At the r2SCAN+rVV10 level, a shorted capacitor of tetragonal (P4mm) BaTiO3 (001) between V(001) electrodes (17 cation planes thick, ending in BaO, bcc V strained to fit the film, started as one domain, polarity named as it started, at the interface that the polarization points away from) (remark: not checked against measurements; the electrode is strained by up to 5.9%; the film split into two opposed domains, so its polarization and field are only means) shows an interfacial separation (outermost film cations to first electrode plane) of 2.59 Å, a Δz_buckling (first electrode layer) of 0.56 Å, an areal Bader charge density of the nearer half of the electrode of 2.21 e/nm², a mean Bader charge q_Bader of the film's outermost O of -1.30 e and a height of the film's outermost O atom relative to its last cation plane of 0.51 Å.

According to r2SCAN+rVV10, tetragonal (P4mm) PbTiO3(001) sandwiched between short-circuited Rh(001) electrodes (16 cation planes thick, ending in TiO2 below and PbO above, fcc Rh strained to fit the film, abrupt single-domain model, polarized toward the top interface, at the interface that the polarization points toward) (remark: not checked against measurements) has an interfacial separation (outermost film cations to first electrode plane) of 2.61 Å, a Δz_buckling (first electrode layer) of 0.08 Å, an areal Bader charge density of the nearer half of the electrode of -1.46 e/nm², a mean Bader charge q_Bader of the film's outermost O of -1.16 e and a height of the film's outermost O atom relative to its last cation plane of -0.49 Å.

According to r2SCAN+rVV10, the short-circuited Ir/o-Hf0.5Zr0.5O2/Ir heterostructure (polar Pca2_1 phase, all layers (111)-oriented) (6 cation planes thick, ordered alloy, fcc Ir strained to fit the film, abrupt single-domain model, polarization counted from cubic fluorite, with 1/2 O added and 1/2 H added for each outermost cation at its top interface, polarized away from the top interface, at the interface that the polarization points away from) (remark: not checked against measurements) has an interfacial separation (outermost film cations to first electrode plane) of 3.60 Å, a Δz_buckling (first electrode layer) of 0.16 Å, an areal Bader charge density of the nearer half of the electrode of 2.80 e/nm², a mean Bader charge q_Bader of the film's outermost H of 0.64 e, a mean Bader charge q_Bader of the film's outermost O of -1.22 e and a height of the film's outermost H atom relative to its last cation plane of 1.55 Å.

At the r2SCAN+rVV10 level, the VN/ZnO/VN stack in short circuit ((0001)-oriented wurtzite film, N-terminated (111) electrodes) (8 cation planes thick, rock-salt VN strained to fit the film, abrupt single-domain model, at the interface that the polarization points toward) (remark: not checked against measurements; an electrode reconstructed) shows an interfacial separation (outermost film cations to first electrode plane) of 1.93 Å, a Δz_buckling (first electrode layer) of 0.02 Å, an areal Bader charge density of the nearer half of the electrode of -3.63 e/nm², a mean Bader charge q_Bader of the film's outermost O of -1.24 e and a height of the film's outermost O atom relative to its last cation plane of -0.64 Å.

At the r2SCAN+rVV10 level, the TiN/Al0.67Sc0.33N/TiN stack in short circuit ((0001)-oriented wurtzite film, Ti-terminated (111) electrodes) (8 cation planes thick, ordered alloy with zigzag chains of the rarer cation, rock-salt TiN strained to fit the film, single domain, with Y in place of all the outermost cations at its top interface, polarized away from the top interface, at the interface that the polarization points toward) (remark: not checked against measurements; the electrode is strained by up to 5.6%) shows an interfacial separation (outermost film cations to first electrode plane) of 2.61 Å, a Δz_buckling (first electrode layer) of 0.20 Å, an areal Bader charge density of the nearer half of the electrode of -0.10 e/nm², a mean Bader charge q_Bader of the film's outermost N of -2.23 e and a height of the film's outermost N atom relative to its last cation plane of -0.54 Å.

According to r2SCAN+rVV10, a shorted FeCAP made of (001)-oriented Pca21 HfO2 and Cr(110) electrodes (8 cation planes thick, bcc Cr strained to fit the film, abrupt single-domain model, polarization counted from cubic fluorite, at the interface that the polarization points away from) (remark: not checked against measurements; the electrode is strained by up to 5.4%) has an interfacial separation (outermost film cations to first electrode plane) of 2.68 Å, a Δz_buckling (first electrode layer) of 0.27 Å, an areal Bader charge density of the nearer half of the electrode of 3.79 e/nm², a mean Bader charge q_Bader of the film's outermost O of -1.29 e and a height of the film's outermost O atom relative to its last cation plane of 1.52 Å.

At the r2SCAN+rVV10 level, a tetragonal-phase (P4mm) PbTiO3 (001) capacitor with a SrO-ended SrRuO3(001) lower electrode and a Pd(001) upper electrode, shorted (17 cation planes thick, ending in TiO2, cubic perovskite SrRuO3 and fcc Pd strained to fit the film, abrupt single-domain model, polarized toward the top interface, at the interface that the polarization points away from) (remark: not checked against measurements) shows an interfacial separation (outermost film cations to first electrode plane) of 2.01 Å, a Δz_buckling (first electrode layer) of 0.16 Å, an areal Bader charge density of the nearer half of the electrode of 2.15 e/nm², a mean Bader charge q_Bader of the film's outermost O of -1.29 e and a height of the film's outermost O atom relative to its last cation plane of 0.17 Å.